crystal, space group, system, functional, mean-field TC from the disordered local moment (DLM) state [K]
L12 Pd₃Fe, "Pm3̄m, cubic", transition: Curie, r2SCAN disordered spins, 828
Fe₁₇Mn₁₂, "I4̄3m, cubic", transition: Curie, r2SCAN disordered spins, 1034
Mn3GeN, I4/mcm, transition: Curie, r2SCAN disordered spins, 859
InCu₆O₈, "Fm3̄m, cubic", transition: Curie, r2SCAN disordered spins, 126